Simulation summary

entrance-channel complex of the gas-phase MoCl4 + Si2Cl6 → Mo(SiCl3)Cl3 + SiCl4 silylation, spin multiplicity 3; ωB97X-D3(BJ); Si–Cl distance (bond formed in the reaction): 3.89 Å; MBO of the Si–Cl bond that forms in the reaction: 0.00
c-indium oxide, defect pair of magnesium incorporated on the indium sublattice and gallium incorporated on the indium sublattice (Mg_{In}–Ga_{In}), charge 0, spin 1/2, on the In site with 6 O at a mean 2.18 Å and the In site with 6 O at a mean 2.19 Å, about C1 symmetry, nucleus: In with 6 O at 2.13 to 2.29 Å, 4.7 Å from the atom with the most spin; DD-PBE0 on HSE06 geometries (remark: a lower, rearranged state exists); NQCC of ¹¹⁵In: -85.7 MHz; Voronoi spin population of the atom: 0.001 electrons
rhombohedral barium titanate, niobium incorporated on the titanium sublattice (Nb_{Ti}), growth conditions chosen to minimise the dopant's formation energy, chemical potentials of 0 eV (Nb) and -1.25 eV (Ti) referenced to the elements; r2SCAN with HSE06 band edges (remark: not checked against measurements); ΔEf(q = +1) with the Fermi energy at the VBM: -3.29 eV; ΔHf (EF = E_VBM + Eg/2): -1.31 eV
luzonite-type Ga0.75Al0.25As, tin incorporated on the arsenic sublattice (Sn_{As}), chemically ordered alloy; G0W0 from r2SCAN + r2SCAN relaxation energies (remark: not converged with the cell's size; not checked against measurements); (0/-) thermodynamic transition level above the valence band edge: 0.43 eV
amorphous LaAlO3, reaction Al-O + CH3OH → Al-OCH3 + H-O of one molecule with one Al-O bond, at one 1.72 Å bond picked as typical, with the attacked Al bonded to 4 O, and the leaving O to 1 Al and 2 La at angles of 127° and 127° to the bond; r2SCAN+rVV10 (remark: this method missed its lab check on reaction energies; a learned potential made the glass; other bonds change too; the search is unsure in glasses with a metal; the molecule splits at another bond first; the attacked bond doesn't fully break); ΔG of reaction at 25 °C, 1 bar per gas: 2.70 eV; ΔG of reaction at 400 °C, 1 bar per gas: 3.49 eV; ΔG of reaction at 900 °C, 1 bar per gas: 4.49 eV
transition state in the aqueous cleavage of the Si-C bond of Si(OH)2-CH2 in the ring Si(OH)2CH2(SiH2CH2) (a cluster model of SiC or SiCO) by acid hydrolysis with H3O⁺, 3 further explicit waters, etchant at 1 mol/L, direct path with no adduct; at this point: Si-O forms, Si-C breaks and H transfer; ωB97M-V/SMD//B3LYP-D4; Si(central)–C(leaving) Wiberg index: 0.48; IAO atomic charge at the Si centre: 1.77 e; leaving-carbon IAO charge: -1.13 e
alpha-quartz SiO2 (P3221), Ge on Si's site next to Hf on Si's site, charge -1, spin 1/2, about C1 symmetry, nucleus: Si with 4 O at 1.59 to 1.63 Å, 3.08 Å from the atom with the most spin; DD-PBE0 on HSE06 geometries (remark: a lower, rearranged state exists); Voronoi spin population of the atom: 0.004 electrons
baddeleyite (zirconia), defect pair of tantalum incorporated on the zirconium sublattice and scandium incorporated on the zirconium sublattice (Ta_{Zr}–Sc_{Zr}), charge -1, spin 1/2, about C1 symmetry, nucleus: O with 1 Zr at 2.02 Å, 1 Ta at 2.03 Å and 1 Sc at 2.17 Å, 2.03 Å from the atom with the most spin; HSE; ¹⁷O isotropic hyperfine coupling constant: 5.06 MHz; axial component of the ¹⁷O hyperfine tensor, (A∥ − A_iso)/2: -2.77 MHz; quadrupolar coupling constant χ of oxygen-17: -1.49 MHz; asymmetry parameter η: 0.64; Voronoi spin population of the atom: 0.033 electrons; s-orbital spin population in the atom's PAW sphere: -0.001 electrons
hexagonal lanthanum oxide (P-3m1), tin incorporated on the lanthanum sublattice (Sn_{La}), M_tot = 0 μ_B at q = -1, M_tot = 1 μ_B at q = -2, metastable state at q = -1; r²SCAN (remark: one charge is never the lowest (negative U); one charge would lose its carrier to a band; from an extrapolated curve; such barriers missed their lab check, and real ones can be far lower); electron capture barrier Eb (classical, CCD, initial charge state q = -1): 0.46 eV; non-radiative electron-capture barrier by Marcus theory, starting from charge state -1: 0.39 eV
hafnon (hafnium silicate), nickel incorporated on the hafnium sublattice (Ni_{Hf}); DD-RSH-CAM; dNN(Ni–O) at q = +2: 1.88 Å; Ni off-site displacement, q = +2: 0.51 Å; dNN(Ni–O) at q = +1: 1.89 Å; Ni off-site displacement, q = +1: 0.47 Å; dNN(Ni–O) at q = -1: 2.03 Å; Ni off-site displacement, q = -1: 0.26 Å
bare, distorted (100) surface of cubic TaN, C atom (bonded to H, O and 2 C) of intact adsorbed AlMe2(OiPr), adsorption density 0.65 nm⁻²; RPBE ΔSCF on r2SCAN+rVV10 geometries (remark: its lab check passed, but had no case like this; the thin slab distorts; the surface is metastable, as it has a lower form; the slab is probably too thin, so it may be 0.4 eV off; the hole is probably overscreened in this small cell); C 1s core-level binding energy relative to EF (calibrated against one experimental peak): 287.33 eV
S-on-O substitution near the interface between an amorphous HfO2 overlayer and a WS2 monolayer, within a-HfO2, 0.7 Å beyond interface 1, first shell of 2 Hf; HISS (remark: one site in one model; not converged with the cell's size; the same calculation in HSE06 missed its lab check); trap energy above the valence band of 1L WS2, +2/0 transition: 0.82 eV
SnO2 (amorphous), reaction Sn-O + H2 → Sn-H + H-O of one molecule with one Sn-O bond, search over bonds of this kind, lowest result; r2SCAN+rVV10 (remark: this method missed its lab check on reaction energies; a learned potential made the glass; the search is unsure in glasses with a metal; reducing the cations instead may be far more favourable; the attacked bond doesn't fully break); energy of reaction from the separated gas molecule and glass, negative when energetically favored: -0.75 eV
InP (space group F-43m) doped with 3.1×10²⁰ cm⁻³ Hg occupying 1.56% of the In sublattice, neutral dopant repeated periodically, cell clamped at the dopant-free r2SCAN+rVV10 lattice, SO coupling ignored; TASK on r2SCAN geometries (remark: the same calculation in HSE06 missed its lab check); theoretical band gap change of the undoped host at the same hole concentration in a jellium background: 0.007 eV; absorption-edge upshift ΔE (undoped host + jellium, same hole concentration p): 0.220 eV; hole optical effective mass (undoped host, same hole concentration, jellium background): 0.488 m_e; unscreened plasma energy Ep of the host crystal with the same hole density compensated by jellium instead of dopant ions: 0.931 eV
pristine copper (111) substrate, F atom (in F5Mo; bonded to Mo, and to Cu of the surface; F-Mo 2.04 Å, F-surface Cu 2.09 Å; one of 2 alike) of the adsorbed product of the step MoF6 → MoF5* + F*, adsorption density 1.14 nm⁻²; r2SCAN+rVV10 (remark: may be in another magnetic state; the product may have lower forms); height z (z = 0 at the top heavy atom of the adsorbate-free surface): 2.0 Å
zinc blende Al0.75Sc0.25N with Mg on 2.08% of the cation sites and Hf on 2.08% of the cation sites, stress-free, one quasi-random Al34Sc12HfMgN48 cell; GGA-PBEsol (remark: not checked against measurements); a lattice parameter: 4.512 Å